Simulation summary

Crystal & Space group & Theory & Shear modulus μ [GPa] & Young modulus [GPa] \\
\hline
Ti$_5$Sn$_3$ & P6$_3$/mcm & r2SCAN & 54 & 139 \\
Ba$_3$Ga$_2$Al$_3$ & P6$_3$/mmc & r2SCAN & 25 & 61 \\
(NO)(BrF$_4$) & I4cm & r²SCAN+rVV10 & 8 & 23 \\
Si$_2$N$_3$H & Cmc2$_1$ & r²SCAN+rVV10 & 102 & 234 \\